Computed values

LDA gives KAt (potassium astatide) [Fm$\bar{3}$m] a computed largest eigenvalue gap in the neighborhood of the Fermi level of 2.720 eV and a computed highest occupied to lowest unoccupied eigenvalue gap of 2.720 eV. PET-OMAD-S (machine-learned potential) predicts that neutral In on the Sc site in Sc$_{3}$FeIn$_{3}$Ge$_{2}$ [P31m] (vs. pure elements, 27 atoms/cell) has a formation energy E$_{f}$ of 2.26 eV. r2SCAN predicts that ordered ZrW$_{0.5}$Mo$_{0.5}$S$_{4}$ [Pmm2] has a mean density of states in a window of roughly ±0.4 eV centred on E$_{F}$ of 0.510 states/eV per atom. PBEsol predicts that Y2TeSe [P63/mmc] has a mean density of states in a window of roughly ±0.2 eV centred on E$_{F}$ of 0.306 states/eV per atom. r2SCAN predicts that Sc2RhZn [P4/mmm] has a mean atomic volume of 17.6 Å3/atom. HSE06 gives the RhTaO$_{4}$(001) surface [P2/c] (10.2 Å thick) a computed minimum direct energy gap of 2.358 eV. PBEsol gives the neutral Ca vacancy (site 2 of 2) in Ca$_{3}$YHf$_{2}$As$_{6}$ [C2/m] (vs. pure elements, 36 atoms/cell) a formation energy E$_{f}$ of 4.60 eV. r²SCAN+SOC predicts that an Au-on-Zn substitution in LaZnSi [P$\bar{6}$m2] (sublattice concentration 1/8) has a mean density of states in a window of roughly ±0.4 eV centred on E$_{F}$ of 0.590 states/eV per atom. HSE06 predicts that Rb$_{4}$K$_{2}$Fe$_{2}$O$_{5}$ [Cm] has a computed largest eigenvalue gap in the neighborhood of the Fermi level of 2.576 eV, a computed highest occupied to lowest unoccupied eigenvalue gap of 2.576 eV and a maximum site-projected spin moment of 3.399 μ_B. r2SCAN gives the ZnAl(100) surface [P4/nmm] (7.0 Å thick) a computed E$_{gap}$ of 0.00 eV. r2SCAN gives La5As4Sb [C2/m] a mean density of states in a window of roughly ±0.4 eV centred on E$_{F}$ of 0.131 states/eV per atom. r2SCAN gives a slab model of the (010) surface of LaIrAl (roughly 8 angstroms thick, using the ordered phase's crystallographic axes, outermost aluminum atoms replaced by indium) a work function Φ of 3.45 eV. HSE06 gives a slab model of the (001) surface of NbRh (around 11 angstroms thick, outermost niobium swapped out for zirconium) a work function Φ of 4.10 eV. vdW-DF2 predicts that the neutral K vacancy (8-fold site) in K$_{4}$MnBr$_{6}$ [R$\bar{3}$c] (44 atoms/cell) has a total spin magnetic moment of the cell of 19 μ_B and a maximum site-projected spin moment of 4.247 μ_B. SCAN+rVV10 predicts that the BeZnTe$_{2}$(010) surface [Cm] (10.3 Å thick) (remark: doubtful: it includes the strain energy of another functional's geometry) has an E$_{surf}$ of 0.47 J/m². HSE06 predicts that CaScCu$_{2}$Ge$_{2}$ [P$\bar{3}$m1] has a mean density of states in a window of roughly ±0.4 eV centred on E$_{F}$ of 0.294 states/eV per atom. vdW-DF3-opt2 gives the (110) surface of Ti2ZnO [Cmcm] (8.7 Å film) a work function Φ of 3.45 eV. r2SCAN predicts that Ag substituting for Zn in CdZnTe2 [P3m1] (1 in 9) has a substitution energy E$_{sub}$ of 1.32 eV. HISS predicts that a slab model of the (110) surface of Ta$_{2}$WCu (around 9 angstroms thick, outermost copper swapped out for silver) has a computed E$_{gap}$ of 0.00 eV. HSE06 gives O substituting for N (site 4 of 4) in InGa3Al2N6 [Pmm2] (4.17% O) a computed largest eigenvalue gap in the neighborhood of the Fermi level of 2.279 eV and a computed highest occupied to lowest unoccupied eigenvalue gap of 0.000 eV. PBEsol predicts that CuPSe [Pnma] has a mean density of states in a window of roughly ±0.4 eV centred on E$_{F}$ of 0.224 states/eV per atom. HSE06 gives BaSr$_{4}$Zn [P4/mmm] a mean density of states in a window of roughly ±0.2 eV centred on E$_{F}$ of 1.094 states/eV per atom. rVV10 predicts that S substituting for Te (next to 3 Ge and 3 Sb) in GeSb2Se2Te2 [Cm] (1 in 12) has a substitution energy E$_{sub}$ of -0.33 eV. r2SCAN predicts that a Sn-on-Sb substitution (next to 3 Pt) in Ba$_{2}$PtCuSb$_{2}$ [P$\bar{6}$m2] (sublattice concentration 1/8) has a mean density of states in a window of roughly ±0.4 eV centred on E$_{F}$ of 0.383 states/eV per atom.